First-principles data

1. pristine (001) facet of m-HfO2, surface Hf atom (bonded to 5 O and H; 0.9 Å below the adsorbate-free surface's top heavy atom) beside intact adsorbed GeH4, 0.95 nm⁻² coverage: r²SCAN+rVV10 (remark: the surface is metastable, as it has a lower form; at best metastable, as a reacted form is lower) min. Hf-O bond distance 1.97 Å, d_max(Hf–O) 2.26 Å, bond length d(Hf-H) 2.26 Å